Computed values

HSE predicts that the C<sub>i</sub> defect in 4H-SiC (4H polytype, charge -1, spin 1/2, about Cs symmetry, nucleus: C with 4 Si at 1.85 to 1.89 Å, 2.8 Å from the atom with the most spin, mean of 2 alike) has a smallest-magnitude principal component of the carbon-13 HFC tensor of 13.1 MHz, a middle principal component of the carbon-13 HFC tensor (ordered by magnitude) of 13.3 MHz, a principal ¹³C hyperfine coupling constant of largest magnitude of 19.1 MHz and a core-polarization contribution to the ¹³C isotropic hyperfine coupling constant of -1.38 MHz.